DFT results

## C3SiTi4 MAX phase
r²SCAN results
net moment: 0.0 μB/atom

## BC14NSi16 [P-42m, #111]
r²SCAN results
net moment: 0.0 μB/atom

## AlB2-type B2Ta [P6/mmm, #191]
r²SCAN results
net moment: 0.0 μB/atom

## O15Zr8 [P1, #1]
r²SCAN results
bulk modulus: 138 GPa

## MnRuSn [P4/nmm, #129]
r²SCAN results
energy of formation: -0.1 eV/atom

## Ga2O6Sr3 [I4/mmm, #139]
r²SCAN with the gap of HSE06, with independent particles results
highest principal long-wave refractive index: 1.90
energy of the single oscillator that stands for its dispersion: 8.9 eV

## Ca3Nb2O12Ta4 [Cmm2, #35]
r²SCAN results
density: 7.72 g/cm³
energy above competing phases: 28 meV/atom
cohesive energy: 6.96 eV/atom

## NbS2 [P63mc]
rev-vdW-DF2 results
energy of formation: -1.1 eV/atom
observed: NbS2 (phase not stated): formation enthalpy = -356 kJ/mol (298.15 K)